First-principles data

[r2SCAN + Boltzmann transport with a constant mean free path] SrPdIn4 in Cmcm, r2SCAN structure, axes a < c < b (remark: this method missed its lab check; a component's sign depends on the scattering that is assumed; the bands' parts of the mean Hall coefficient nearly cancel, so unequal scattering could change even its sign): ordinary weak-field Hall coefficient at 295 K (negative if electron-like) (field along a) = 0.865 ×10⁻¹⁰ m³/C, ordinary weak-field Hall coefficient at 295 K (negative if electron-like) (field along b) = 1.07 ×10⁻¹⁰ m³/C, ordinary weak-field Hall coefficient at 295 K (negative if electron-like) (field along c) = 1.76 ×10⁻¹⁰ m³/C, ordinary weak-field Hall coefficient at 295 K (negative if electron-like) (averaged over directions) = 1.23 ×10⁻¹⁰ m³/C
[r2SCAN with semicore states] amorphous InGaZnO4, Ga atom (bonded to 5 O at 1.86 to 2.00 Å), defect-free, quenched sample 7 (remark: such values missed their lab check; a learned potential made the glass): quadrupole coupling C_Q of ⁷¹Ga = 15.9 MHz
[scalar-relativistic PBE0] free pair of neutral silicon and vanadium atoms, lowest electronic state found, head-on collision, by centre-of-mass energy (remark: not checked against measurements): distance of closest approach (at 1 eV) = 1.697 Å, distance of closest approach (at 3 eV) = 1.592 Å, distance of closest approach (at 10 eV) = 1.395 Å, distance of closest approach (at 30 eV) = 1.164 Å, distance of closest approach (at 100 eV) = 0.915 Å, distance of closest approach (at 300 eV) = 0.672 Å
[LC-ωPBE-D3(BJ)/SMD//B3LYP-D4] the aqueous cleavage of the B-O bond of BF2-OSi(OH)3 (a cluster model of borosilicate glass) by HF with H3O⁺, 3 further explicit waters, etchant at 1 mol/L, its parts already together, associative path (remark: this method missed its lab check; rough, as its top isn't a saddle): Gibbs energy barrier at 25 °C (largest rise from the reactants or any minimum reached first) = 65.1 kJ/mol, log10 of the Eyring rate per bond in s⁻¹ (25 °C, 1 mol/L of preassociated etchant) = 1.4